Q: What does PBE give for alpha-tin (Fd3̄m) (at 6 GPa)?
A: The density of states at the Fermi level is 0.022 states/eV per atom.

Q: What does r²SCAN give for Ti2AgCu (P4mm) (+1.5% biaxial strain in the (001) plane, other dimensions held)?
A: The density of states at the Fermi level is 0.587 states/eV per atom, the mean Fermi velocity is 3.699 10⁵ m/s, the energy relative to the unstrained cell is 6.214 meV/atom and the mean in-plane stress, positive in tension is 4.070 GPa.